Formula  Theory  P-P distance in the transition state (breaking bond) [Å]  Magnitude of the transition state's imaginary frequency (rigid slab) [cm-1]  Net Bader charge on the adsorbate in the transition state [e]  Zero-point correction to the forward barrier [eV]
bond cleavage in P2* to give 2 P* at the PtSi(011) surface terminated by Si atoms (Miller indices for b < a < c)  rev-vdW-DF2  2.92  88  -0.62  -0.03